formula  system  theory  remark  potential energy U, with U = 0 for the slab at rest and the projectile infinitely far away [eV]
pristine tungsten (100) surface  one impact of a neutral 25 eV He atom, incident along the normal, on a line that passes 0.35 Å from W 1.5 Å below the top and 1.87 Å from W 3.1 Å below the top, slab at 0 K, at the moment of the greatest force on the projectile  PBEsol on r2SCAN geometries  not checked against measurements; one trajectory, not a mean  21.10
bare Pt(111)  one impact of a neutral 14.3 eV Xe atom, incident at 45° from the normal, on a line that passes 1.61 Å from Pt at the top and 0.84 Å from Pt at the top, slab at 0 K, at the moment of the greatest force on the projectile  RPBE on r2SCAN geometries  not checked against measurements; one trajectory, not a mean  4.68